DFT results

1. Pd₁₋ₓCuₓ (x = 0.746) in Fm3̄m, no. 225, random substitutional alloy: r2SCAN meta-GGA E_mix -65.2 meV per atom, interaction parameter Ω -0.344 eV per shared site, net spin magnetic moment per atom 0.00 μ_B/atom, ρ_calc 9.95 g/cc, relative volume deviation from Vegard's law 1.2 %
2. Ga₂CuAgO₄ in P6̄m2, no. 187, Vac(Cu) center: r2SCAN with HSE06 band edges (-/0) acceptor level above the valence band 0.06 eV, (-/0) acceptor level below the conduction band 1.58 eV